rev-vdW-DF2 gives adsorbed OH on Mo(110) with preadsorbed O at 6.2 atoms/nm² (A = 1.12 nm²) (remark: this method missed its lab check on clean surfaces) a formation energy (reference species: H2O(g), H2(g)) of -1.31 eV and a change in adsorption energy relative to the clean surface (positive = weaker binding) of 0.10 eV.
r2SCAN+rVV10//rev-vdW-DF2 gives cyclo[C(C(CH)(CH3))CHCHC(CH2)CHCH]* on Ru(0001) (remark: the same calculation in rev-vdW-DF2 missed its lab check) a formation energy (reference species: CH4(g), H2(g)) of 7.68 eV.
HSE06 (relaxed in HSE06) gives a single N2 molecule in an interstitial position in low-density (5.53 g/cm³) amorphous InGaZnO4 (E_F = E_CBM, with respect to N2(g), site bordering a void, geometry at charge 0: N2 molecule, both N atoms without metal bonds) (remark: a learned potential made the glass; not checked against measurements; without dispersion; one site in one model) a defect formation energy E^f[X^q] for q = 0 of 0.07 eV.